[r2SCAN+rVV10] anti-ReO3-type Na3N: nearest neighbours (Na–N) = 2.35 Å
[r2SCAN+rVV10] C16H15NO2 in P1, #1: nearest neighbours (H–N) = 1.02 Å, nearest neighbours (C–H) = 1.08 Å, nearest neighbours (C–O) = 1.22 Å, nearest neighbours (C–C) = 1.38 Å
[r²SCAN] Sc3AsP2 in P-3m1: nearest neighbours (Sc–P) = 2.66 Å, nearest neighbours (Sc–As) = 2.72 Å
[r²SCAN] Y2Co2SnSiC in Cm: nearest neighbours (Co–C) = 1.76 Å, nearest neighbours (Co–Si) = 2.31 Å, nearest neighbours (Co–Sn) = 2.51 Å, nearest neighbours (Y–C) = 2.56 Å
[r²SCAN] NiPdO in P4/mmm, #123: nearest neighbours (Ni–O) = 2.01 Å, nearest neighbours (Pd–O) = 2.15 Å
[r²SCAN] Sc6RhAs2 in P-62m, #189: nearest neighbours (Sc–Rh) = 2.66 Å, nearest neighbours (Sc–As) = 2.82 Å
[r2SCAN+rVV10] NaLiZn2Br6 in C2/c: nearest neighbours (Zn–Br) = 2.36 Å, nearest neighbours (Li–Br) = 2.63 Å, nearest neighbours (Na–Br) = 2.86 Å
[r2SCAN+rVV10] C2H4Cl2Pt in P-1: nearest neighbours (C–H) = 1.08 Å, nearest neighbours (Pt–C) = 2.11 Å, nearest neighbours (Pt–Cl) = 2.26 Å
[r2SCAN+U] Ni2AlO4 in Imma, #74: nearest neighbours (Al–O) = 1.89 Å, nearest neighbours (Ni–O) = 1.91 Å
[r²SCAN] CaEuPb2 in P4/mmm, #123: nearest neighbours (Ca–Pb) = 3.45 Å, nearest neighbours (Eu–Pb) = 3.45 Å
[r²SCAN] RbCuPdF5 in Pnma, #62: nearest neighbours (Cu–F) = 1.92 Å, nearest neighbours (Pd–F) = 1.96 Å, nearest neighbours (Rb–F) = 2.83 Å
[r²SCAN] Pd5GeAs in P4/mmm, #123: nearest neighbours (Pd–As) = 2.50 Å, nearest neighbours (Pd–Ge) = 2.77 Å, nearest neighbours (Pd–Pd) = 2.77 Å